orthorhombic Hf2O8TiV (space group Pmmn, No. 59)
functional: PBEsol+DMFT
largest lasting moment of a d shell in the paramagnet: 0.982 μB
largest instantaneous moment of a d shell: 1.527 μB

Cs2RhBr5 (space group P4/mmm)
functional: PBEsol+DMFT
largest lasting moment of a d shell in the paramagnet: 0.329 μB
largest instantaneous moment of a d shell: 1.193 μB
mass enhancement of the quasiparticles: 1.330

monoclinic Cr3Ir7 (space group C2/m, No. 12)
functional: PBEsol+DMFT
largest lasting moment of a d shell in the paramagnet: 1.361 μB
largest instantaneous moment of a d shell: 2.432 μB
mass enhancement of the quasiparticles: 1.902

orthorhombic Al6Co5Ir (space group Cmmm, No. 65)
functional: PBEsol+DMFT
largest lasting moment of a d shell in the paramagnet: 0.189 μB
largest instantaneous moment of a d shell: 1.330 μB
mass enhancement of the quasiparticles: 1.407

orthorhombic Al5AuMoTa (space group Pmm2, No. 25), -0.5% biaxial strain in the (100) plane
functional: PBEsol+DMFT
largest lasting moment of a d shell in the paramagnet: 0.098 μB
largest instantaneous moment of a d shell: 1.699 μB
mass enhancement of the quasiparticles: 1.040

HfTiMn3Ge4 (space group Fmm2)
functional: PBEsol+DMFT
largest lasting moment of a d shell in the paramagnet: 1.893 μB
largest instantaneous moment of a d shell: 2.578 μB

cubic AlCoPtTi (space group F-43m, No. 216)
functional: PBEsol+DMFT
largest lasting moment of a d shell in the paramagnet: 1.234 μB
largest instantaneous moment of a d shell: 1.655 μB

tetragonal MgMnSe2 (space group P-4m2, No. 115), +2% biaxial strain in the (001) plane
functional: PBEsol+DMFT
largest lasting moment of a d shell in the paramagnet: 4.809 μB
largest instantaneous moment of a d shell: 4.829 μB

monoclinic MoTe6V2 (space group C2/m, No. 12)
functional: PBEsol+DMFT
largest lasting moment of a d shell in the paramagnet: 0.287 μB
largest instantaneous moment of a d shell: 1.932 μB
mass enhancement of the quasiparticles: 1.236

orthorhombic AgMnTe2Tl (space group F222, No. 22), at 2 GPa
functional: PBEsol+DMFT
largest lasting moment of a d shell in the paramagnet: 4.759 μB
largest instantaneous moment of a d shell: 4.786 μB

monoclinic MoPtTe6V (space group Cm, No. 8)
functional: PBEsol+DMFT
largest lasting moment of a d shell in the paramagnet: 0.294 μB
largest instantaneous moment of a d shell: 1.907 μB
mass enhancement of the quasiparticles: 1.164

CoAu7 (space group I4/mmm), on the lattice of CoPd7
functional: PBEsol+DMFT
largest lasting moment of a d shell in the paramagnet: 1.385 μB
largest instantaneous moment of a d shell: 1.738 μB
mass enhancement of the quasiparticles: 4.325

MnCo4Pt (space group P2/m), +4.5% uniaxial strain along [100], other dimensions held
functional: PBEsol+DMFT
largest lasting moment of a d shell in the paramagnet: 3.428 μB
largest instantaneous moment of a d shell: 3.620 μB

tetragonal C4Cr4Y (space group I4/m, No. 87)
functional: PBEsol+DMFT
largest lasting moment of a d shell in the paramagnet: 0.311 μB
largest instantaneous moment of a d shell: 1.872 μB
mass enhancement of the quasiparticles: 1.307

orthorhombic CrFeIr2 (space group Pmmm, No. 47), +3% biaxial strain in the (001) plane, other dimensions held
functional: PBEsol+DMFT
largest lasting moment of a d shell in the paramagnet: 1.782 μB
largest instantaneous moment of a d shell: 2.397 μB
mass enhancement of the quasiparticles: 2.842

rhombohedral CoNb4NiW2 (space group R-3m, No. 166), -1% biaxial strain in the (0001) plane
functional: PBEsol+DMFT
remark: doubtful: differences from other cells or methods may come from unequal k-meshes, smearings or other settings
largest lasting moment of a d shell in the paramagnet: 0.648 μB
mass enhancement of the quasiparticles: 1.482